First-principles data

When Cs5Ta2Nb3O10F10 (space group Cm) is calculated with an optimally tuned hybrid (PBE-based), the optimally tuned αSR is 23.7 % and the position variance ⟨r²⟩ − ⟨r⟩² of the tuning Wannier function is 1.14 Å².